Task: estimate the r²SCAN-D4//ωB97X-D3(BJ) result for gaseous SiH2Cl (name: chlorosilyl radical).
Answer: adiabatic ionisation energy 8.04 eV

Task: estimate the RPBE on r²SCAN+rVV10 geometries result for a lone Bi atom on free-standing graphene with a six-atom hole made by deleting a single ring (remark: the same calculation in r2SCAN+rVV10 missed its lab check; the top is a crossing of two electronic states).
Answer: transition-state energy relative to the isolated atom, for passage through the sheet -4.77 eV and ΔE_TS for passing through the sheet (ref. adatom on pristine sheet) -4.89 eV

Task: estimate the HSE06 + Boltzmann transport with a constant mean free path result for NbReSi [P-62m] (r2SCAN structure) (remark: not checked against measurements).
Answer: orbital contribution to the transverse MR ratio (3-axis avg., B·λ = 100 T·nm) 1.9 %, orbital contribution to the transverse MR ratio (3-axis avg., B·λ = 1000 T·nm) 52 %, three-axis-averaged longitudinal orbital magnetoresistance at Bλ = 100 T·nm 1.0 % and three-axis-averaged longitudinal orbital magnetoresistance at Bλ = 1000 T·nm 21 %

Q: What does ωB97M-V//r²SCAN+rVV10 give for acetic acid adsorbed on β-Si3N4(0001) with 6.0 F and 6.0 NH per nm² (coverage 0.67 per nm², intact) (remark: not checked against measurements)?
A: The E_ad (negative values indicate attraction to the surface) is -0.67 eV.

Q: What does HSE06 on r²SCAN+rVV10 geometries give for polar orthorhombic HfO₂ (space group Pca2₁) ((101) film at +1% biaxial strain, uniform polarization reversal through the tetragonal structure)?
A: The calculated VBM–CBM gap (at the transition state) is 6.4 eV.

Task: estimate the DFT-r2SCAN result for Rh [Fm3̄m, No. 225] (under a constant hydrostatic tension of 2 GPa, in tension along [111], other stresses relaxed, stress and strain counted from the hydrostatic state) (remark: run without spin, though a magnetic state lies lower at the highest stress; past the first instability in r2SCAN).
Answer: true tensile stress at 25% strain 37.0 GPa

Q: What does DFT (LDA) give for polar orthorhombic (Pca21) HfO₂ with Ca on 3.12% of the cation sites and compensating vacancies on 1.56% of the O sites ((001) film at -3% biaxial strain, one quasi-random Hf31CaO63 cell, uniform polarization reversal with the polar and spacer layers swapping roles) (remark: not checked against measurements)?
A: The ferroelectric switching barrier is 74.3 meV per formula unit, the ΔE between final and initial polarization states, E_final − E_initial, with dopants kept on their original sites is 28.0 meV per formula unit and the spontaneous polarization P_s (half the switched charge along c) is 59.9 μC/cm².

Q: What does r²SCAN+rVV10 give for F adsorbed on clean RuAl(110), coverage 4.0 nm⁻² (1.00 nm² cell) (remark: a rebuilt layer, which a real surface needn't reach; from a provisional projection; r2SCAN+rVV10's magnetism here may be an artefact)?
A: The mean ICOHP of the intact Al–Ru back bonds before modification, for surface Al bonded to 1 F of the added atoms is -1.86 eV and the mean ICOHP per intact Al–Ru back bond in the modified surface, surface Al carrying 1 added F is -1.88 eV.